Computed values

Compound & Space group & System & Theory & Remark & Result \\
\hline
orthorhombic SnSe & Pnma, No. 62 & conduction-band electrons & r2SCAN+SOC & The undoped crystal's own electrons and holes change the coefficient by 10 μV/K or more up to 10¹⁸ per cm³ at 900 K, and the second set's often at heavier doping and lower temperature too. Those values hang on the gap, and on giving electrons and holes the same relaxation time. r2SCAN usually makes a gap too narrow. HSE06 gives these bands a gap of 1.01 eV & max. power factor/τ (Seebeck magnitude ≥ 100 μV/K, T = 300 K) 12 ×10¹⁰ W/(m K² s) \\
monoclinic TiSrO$_3$ & P2$_1$/m, No. 11 & holes & r2SCAN+SOC & - & S at carrier concentration 1e+18 cm⁻³ and T = 300 K 705 uV/K; S at carrier concentration 1e+19 cm⁻³ and T = 300 K 507 uV/K; S at carrier concentration 1e+20 cm⁻³ and T = 300 K 311 uV/K; S at carrier concentration 1e+21 cm⁻³ and T = 300 K 131 uV/K \\
CaSeO4 & Cmce & electrons & r2SCAN+SOC & - & maximum S²σ/τ at 300 K 3.1 ×10¹⁰ W/(m K² s); maximum S²σ/τ at 600 K 8.4 ×10¹⁰ W/(m K² s); maximum S²σ/τ at 900 K 15 ×10¹⁰ W/(m K² s) \\
monoclinic MoMgF$_5$ & C2/c, No. 15 & - & r2SCAN+U & has imaginary modes & largest imaginary phonon frequency -68 cm-1; max. phonon frequency 706 cm-1; maximum ω$_{LO}$(Γ) 706 cm-1 \\
tetragonal Pd$_2$Zr & I4/mmm, No. 139 & - & r2SCAN meta-GGA & - & Tc with μ* = 0.10 0.00 K; Tc with μ* = 0.16 0.00 K \\
triclinic MgFeC$_2$O$_6$ & P$\bar{1}$, No. 2 & at 600 K & r2SCAN+U & - & 100 × F$_{cubic}$/F$_{harmonic}$ at classical thermal displacements 18; % of heat-carrying phonon scattering from 4ph processes 16; coherences' conductivity κ$_C$ as a percentage of total lattice thermal conductivity 12 \\
orthorhombic LiBr·H$_2$O & Cmcm, No. 63 & holes & r2SCAN+SOC & - & maximum S²σ/τ at 300 K 27 ×10¹⁰ W/(m K² s); maximum S²σ/τ at 600 K 52 ×10¹⁰ W/(m K² s); maximum S²σ/τ at 900 K 62 ×10¹⁰ W/(m K² s) \\
trigonal BiTeI & P3m1, No. 156 & - & r2SCAN+rVV10 & - & nearest-neighbour Bi–Te distance 3.04 Å; nearest-neighbour Bi–I distance 3.28 Å \\